Computed values

We ran rev-vdW-DF2//r2SCAN+rVV10 on the reaction O-H* + Hf(MeCp)2Me(OMe) → O-Hf(MeCp)2Me* + MeOH (Hf(MeCp)2Me(OMe) = methoxo(methyl)bis(methylcyclopentadienyl)hafnium) at a full inhibitor layer of butylphosphonic acid (bound by BuPO3H2 + OH* → PC4H10O3* + H2O; 3.3 per nm²) on a-HfO2 with an OH site density of 6.7 sites/nm² (1.19 nm² supercell) (remark: not checked against measurements; a spectator ligand has slipped on or left its metal; one patch of a glass that a learned potential made) and found that its reaction energy from the separated reactants to the adsorbed products is 2.53 eV and its ΔE, separated reactants → separated products is 2.08 eV.
We ran RPBE//rev-vdW-DF2 on the reaction SiCl4* → SiCl3* + Cl* on Co/Si-terminated CoSi2(110) (remark: not checked against measurements) and found that its surface reaction energy ΔE, each adsorbate in its own cell is -0.53 eV.
When the bond-breaking step that turns adsorbed CH2CH into adsorbed C2H2 plus hydrogen adatom on Al/Co-terminated CoAl(110) is calculated with optB88-vdW//rev-vdW-DF2 (remark: not checked against measurements), the surface reaction energy ΔE, each adsorbate in its own cell is -0.72 eV.
When the reaction Ru(acac)* → Ru(CH3C(O)CHC(CH2)O)* + H* on Ru(0001) (acac: acetylacetonate) is calculated with rev-vdW-DF2 (remark: this method puts whole depositions too far uphill), the surface reaction energy ΔE, each adsorbate in its own cell is -0.72 eV.
When CHCCHC* + O* -> CCHCC* + OH* on Co (0001) is calculated with rev-vdW-DF2 (remark: not checked against measurements), the surface reaction energy ΔE, each adsorbate in its own cell is 0.68 eV.
When the reaction CH2CH* + O* → C2H2* + OH* on Cu(111) is calculated with optB88-vdW//rev-vdW-DF2 (remark: not checked against measurements), the surface reaction energy ΔE, each adsorbate in its own cell is -0.45 eV.
We ran HSE06-D3(BJ)//r2SCAN+rVV10 on the reaction H(g) + H* → H2(g) (abstraction by a radical) at a surface Si atom on H-covered Si0.75Ge0.25(001)-2×1, coherently strained to Si (−1.0% in-plane strain) (2.36 nm² surface cell) (remark: not checked against measurements; one random arrangement of the alloy) and found that its energy of reaction between isolated reactants and isolated products is -1.08 eV, its E(adsorbed products) − E(separated reactants), before desorption is -1.13 eV and its product desorption energy is 0.05 eV.
We ran rev-vdW-DF2 on the reaction cyclo[CCHCHCHCH]* → CHCHCHCCH* on Si-terminated IrSi(011) (axes b < a < c) (remark: not checked against measurements) and found that its surface reaction energy ΔE, each adsorbate in its own cell is 0.16 eV.